Computed values

With rev-vdW-DF2, we obtain for parallel bilayer MoSi$_2$N$_4$ sliding AbBcBbA BcCaCcB → AbBcBbA CaAbAaC (sites lettered from the bottom, anions in capitals) (P$_⊥$ = 1 GPa, sites bottom → top, anions uppercase) (remark: not checked against measurements) a lattice constant (fixed at the lone layer's) of 2.903 Å, a change in the electrostatic potential step (vacuum above minus below) of -338.0 mV, a switchable 2D polarization (half the magnitude of the change in the vertical dipole per area) of 1.497 pC/m, a peak interlayer shear stress of 611 MPa, a 2D elastic constant C11 of one layer of 538.8 N/m and a 2D elastic constant C12 of one layer of 154.8 N/m.

Calculations on a bilayer of GaSe-type GaInS2 (S-In-Ga-S from the bottom) on GaSe-type GaInS2 (S-Ga-In-S from the bottom) sliding from AbbA BccB to AbbA CaaC stacking (bottom-up stacking notation, uppercase anions) with DFT-LDA (remark: not checked against measurements) yield a lattice constant (fixed at the lone layer's) of 3.660 Å, a change in the electrostatic potential step (vacuum above minus below) of 16.6 mV, a switchable 2D polarization (half the magnitude of the change in the vertical dipole per area) of 0.074 pC/m, a sliding barrier of 14.64 meV per unit cell, a sliding barrier per area of 1.262 meV/Å² and a peak interlayer shear stress of 305 MPa.

Calculations on 6L MoS$_2$ (AbA/BcB/CaC/AbA/BcB/AbA) (bottom-up stacking notation, uppercase anions) with optB86b-vdW (remark: not checked against measurements) yield a lattice constant (fixed at the lone layer's) of 3.161 Å, an electrostatic potential step (vacuum above minus below) of -178.3 mV and an out-of-plane 2D polarization (positive upward) of -1.579 pC/m.

With DFT-LDA, we obtain for a bilayer of α-In2Se3-type Al2Se3 (fourfold side down) sliding from AbBcA BcCaB to AbBcA CaAbC stacking (sites lettered from the bottom, anions in capitals) (remark: not checked against measurements) a lattice constant (fixed at the lone layer's) of 3.711 Å.

With optB86b-vdW, we obtain for a 3-layer stack of α-In2Se3-type Ga2Se3 (fourfold side up) in AcBbA BaCcB CbAaC stacking (bottom-up stacking notation, uppercase anions) (remark: not checked against measurements) a lattice constant (fixed at the lone layer's) of 3.800 Å.

Calculations on a bilayer of H-MoSTe (Te-Mo-S from the bottom) on MoSe2 sliding from AbA BcB to AbA CaC stacking (anion positions in capital letters, lowest plane first, strained to remove the lattice mismatch) with DFT-LDA (remark: not checked against measurements) yield a lattice constant of 3.268 Å, a change in the electrostatic potential step (vacuum above minus below) of 98.8 mV, a switchable 2D polarization (half the magnitude of the change in the vertical dipole per area) of 0.437 pC/m, a sliding barrier (out of AbA CaC stacking) of 24.20 meV per unit cell, a sliding barrier per area (out of AbA CaC stacking) of 2.617 meV/Å² and a sliding barrier (out of AbA BcB stacking) of 13.64 meV per unit cell.

With DFT-LDA, we obtain for bilayer GaS (parallel, AbbA BccB → AbbA CaaC sliding) (biaxially strained by -2%, stacking written from the bottom layer up, anion sites capitalized) (remark: not checked against measurements) a lattice constant (fixed at the lone layer's with this strain) of 3.462 Å, a change in the electrostatic potential step (vacuum above minus below) of 49.8 mV, a switchable 2D polarization (half the magnitude of the change in the vertical dipole per area) of 0.220 pC/m, a sliding barrier of 11.55 meV per unit cell, a sliding barrier per area of 1.113 meV/Å² and a peak interlayer shear stress of 283 MPa.

Calculations on a bilayer of GaSe-type GaInS2 (S-Ga-In-S from the bottom) on SnS2 sliding from AbC AccA to AbC BaaB stacking (anion positions in capital letters, lowest plane first, strained to remove the lattice mismatch) with DFT-LDA (remark: not checked against measurements) yield a lattice constant of 3.640 Å, a change in the electrostatic potential step (vacuum above minus below) of -87.4 mV, a switchable 2D polarization (half the magnitude of the change in the vertical dipole per area) of 0.387 pC/m, a sliding barrier (out of AbC AccA stacking) of 19.51 meV per unit cell, a sliding barrier per area (out of AbC AccA stacking) of 1.700 meV/Å² and a sliding barrier (out of AbC BaaB stacking) of 14.86 meV per unit cell.